Calculated properties

crystal & system & theory & remark & result \\
\hline
a free-standing (001) film of 4 cation layers cut from polar orthorhombic (Pca21) Hf0.5Zr0.5O2 & polar axis c, Hf and Zr in alternate planes, with 2 H2O taken up on each face per 26 Å² cell & one-shot HSE06 on r²SCAN+rVV10 orbitals and geometries & not checked against measurements; includes the effect of the field from its faces' net charge; it may have no barrier to the lower form; only metastable & slab energy in excess of the bulk crystal and free H$_2$O at 0 K, divided by the total area of both surfaces 0.093 J/m^2; excess energy over the bulk monoclinic (P21/c) polymorph and free H$_2$O molecules at 0 K 105.0 meV per cation \\
the aqueous cleavage of the Si-Sb bond of Si(OH)3-SbH2 (a cluster model of antimony-doped silicon) by HF2⁻ & 3 further explicit waters, etchant at 1 mol/L, associative path & ωB97M-V/SMD//B3LYP-D4 & this method missed its lab check; the change with temperature is unreliable & overall free-energy barrier ΔG‡ (80 °C, largest climb from the reactants or any earlier minimum) 64.9 kJ mol⁻¹; per-bond log10 TST rate (rate in s⁻¹) for 1 M etchant at T = 80 °C 3.3 \\
amorphous oxide of Ga and Zn in the atomic ratio 1:5 & Zn atom (bonded to 4 O at 1.91 to 2.00 Å), undefected host, quenched structure no. 3 & DFT (r2SCAN) & such values missed their lab check; a learned potential made the glass & C_Q(⁶⁷Zn) 24.0 MHz; quadrupolar asymmetry parameter η$_Q$ 0.63 \\
reaction Ru(Me-amd)2(CO)2* → Ru(Me-amd)2(CO)* + CO* on Ru(0001) precovered with 5.0 H per nm² & 1.59 nm² cell, Me-amd: N,N'-dimethylacetamidinate & optB88-vdW//rev-vdW-DF2 & the same calculation in rev-vdW-DF2 missed its lab check on clean surfaces' barriers; the search may have missed a lower arrangement of the layer & activation barrier relative to the adsorbed reactant 0.27 eV; transition-state energy referenced to the vapour-phase reactant -4.16 eV \\
amorphous In-Ga-Zn-O (In:Ga:Zn = 1:1:4) & In atom (bonded to 5 O; 3.47 Å from the defect) at interstitial H (charge +1; as a hydroxyl; nearest metals Zn at 2.3 Å, Ga at 2.6 Å, Ga at 2.7 Å, In at 2.9 Å and Zn at 2.9 Å) & DFT (r2SCAN) & not checked against measurements; a learned potential made the glass; without the cell's charged background, about 0.2 eV higher per unit of positive charge; with the core hole its sign may differ & initial-state In 1s binding energy relative to the average for indium in the defect-free film -0.12 eV; initial-state ΔBE(In 1s) vs. the same atom without the defect 0.05 eV \\
Cl on O's site in amorphous In-Ga-Zn oxide (In:Ga:Zn = 5:1:6) & at an O site originally bonded to Ga at 1.84 Å, In at 2.06 Å, In at 2.16 Å & HISS & a learned potential made the glass; not checked against measurements; one site in one model; a lower form exists & Fermi level, counted upwards from the conduction band minimum, at which the ion takes two electrons and parts into a neutral O vacancy and a distant ion (charge +1) -0.25 eV \\
Si(100)-(2×1):Br with one Br per dimer Si atom & one impact of a neutral 35 eV Ar atom, θ$_{in}$ = 0°, aimed 0.1 Å from the topmost atom, here Br, along a line 0.10 Å from Br 2.1 Å above the top and 0.70 Å from Si in the top level, surface at 0 K, depth below the host's top atom, negative if above & r²SCAN molecular dynamics & one trajectory, not a mean & projectile–nearest-atom separation at 1 fs 3.88 Å; projectile–nearest-atom separation at 6 fs 3.23 Å; projectile–nearest-atom separation at 11 fs 2.58 Å; projectile–nearest-atom separation at 16.2 fs 1.95 Å; projectile–nearest-atom separation at 23.7 fs 1.46 Å; projectile–nearest-atom separation at 26.3 fs 1.59 Å \\
reaction ScBr* + H* → Sc* + HBr* on Sc/Si-terminated ScSi(010) (axes c < a < b) & - & harmonic transition-state theory on r²SCAN+rVV10//rev-vdW-DF2 & the same calculation in rev-vdW-DF2 missed its lab check on barriers; the path's real top is probably higher; a lower minimum lies just before the saddle; only an estimate, as no saddle converged & base-10 logarithm of the per-site forward rate constant in s⁻¹ at 200 °C and unit coverages -23.1; base-10 logarithm of the per-site forward rate constant in s⁻¹ at 300 °C and unit coverages -16.6; base-10 logarithm of the per-site forward rate constant in s⁻¹ at 400 °C and unit coverages -12.0 \\